| Crystal | Symmetry | System | Functional | Result | observed |
|---|---|---|---|---|---|
| TlScHf$_{2}$N$_{2}$ | P6$_{3}$/mmc, No. 194 | - | LDA | mean atomic volume 14.4 Å3/atom | - |
| Ti$_{2}$CN | Fd$\bar{3}$m, No. 227 | - | r²SCAN | net magnetization 0.00 μB/atom | - |
| Na$_{2}$SiO$_{3}$ | Cmc2$_{1}$, No. 36 | - | HSE | calculated energy gap 5.69 eV | - |
| (010) K$_{2}$ZnS$_{2}$ surface | Ibam, No. 72 | - | r²SCAN | E$_{vac}$ − E$_{VBM}$ 3.88 eV | - |
| In$_{6}$AlAs$_{7}$ | R3, No. 146 | - | r2SCAN+rVV10 | formation energy -0.39 eV per atom | - |
| KPt2AgAu2 | Cmmm | - | r²SCAN | incompressibility 81 GPa | - |
| CuAl3PN5 | P-421m | - | r²SCAN | density 4.06 g/cm3; E$_{compound}$ − E$_{competing}$ phases 14 meV/atom; cohesive energy 5.31 eV per atom | - |
| GeAs | P6$_{3}$/mmc, No. 194 | - | r²SCAN | density 4.81 g/cm3; E$_{compound}$ − E$_{competing}$ phases 18 meV/atom; cohesive energy 3.42 eV per atom | GeAs (tetragonal high-pressure phase (distorted NaCl), quenched, I4mm): density = 6.1 g/cm³ (X-ray density) |
| AlB2-type MgB2 | P6/mmm | (11-22) surface | GGA-PBEsol | E$_{vac}$ − E$_{F}$ 3.88 eV | - |
| Ti15S28 | P-3 | - | r2SCAN+rVV10 | formation energy -1.55 eV per atom | - |
| SrBi$_{2}$Se$_{4}$ | Pnma, No. 62 | - | r2SCAN+rVV10 | mean atomic volume 29.2 Å3/atom | - |
| (001) Hf$_{4}$N$_{5}$ surface | I4/m, No. 87 | - | BEEF-vdW, on RPBE's structures | H adsorption energy (BEEF-vdW) 0.07 eV; BEEF-vdW-computed energy of adsorption for OH -1.44 eV; difference in adsorption energies (H minus OH) at the BEEF-vdW level 1.51 eV | - |